DFT results

1. amorphous Al50Y38Zr12 oxide: r²SCAN+rVV10 (remark: a learned potential made the glass) harmonic lattice specific heat CV at 100 K 0.201 J/(g K), harmonic lattice specific heat CV at 150 K 0.321 J/(g K), harmonic lattice specific heat CV at 200 K 0.419 J/(g K), harmonic lattice specific heat CV at 250 K 0.494 J/(g K), harmonic lattice specific heat CV at 300 K 0.550 J/(g K), harmonic lattice specific heat CV at 400 K 0.625 J/(g K)
2. amorphous Ti74Nb20Ta6 oxide: r²SCAN+rVV10 (remark: a learned potential made the glass) harmonic lattice specific heat CV at 100 K 0.214 J/(g K), harmonic lattice specific heat CV at 150 K 0.343 J/(g K), harmonic lattice specific heat CV at 200 K 0.445 J/(g K), harmonic lattice specific heat CV at 250 K 0.522 J/(g K), harmonic lattice specific heat CV at 300 K 0.578 J/(g K), harmonic lattice specific heat CV at 400 K 0.652 J/(g K)
3. amorphous N55Si45 at 2.714 g/cm³: r²SCAN+rVV10 (remark: a learned potential made the glass) harmonic lattice specific heat CV at 100 K 0.165 J/(g K), harmonic lattice specific heat CV at 150 K 0.324 J/(g K), harmonic lattice specific heat CV at 200 K 0.474 J/(g K), harmonic lattice specific heat CV at 250 K 0.603 J/(g K), harmonic lattice specific heat CV at 300 K 0.711 J/(g K), harmonic lattice specific heat CV at 400 K 0.868 J/(g K)
4. non-crystalline B36H21N27Si16 (mass density 2.786 g cm⁻³): r²SCAN+rVV10 (remark: a learned potential made the glass; the glass is under strong stress) harmonic lattice specific heat CV at 500 K 1.32 J/(g K), harmonic lattice specific heat CV at 600 K 1.46 J/(g K)